First-principles data

[PBE] NbIrGe (Pnma), +0.75% biaxial strain in the (001) plane: longest distance from Ge to its first shell of neighbours = 2.842 Å, strain normal to the (001) plane = -0.595 %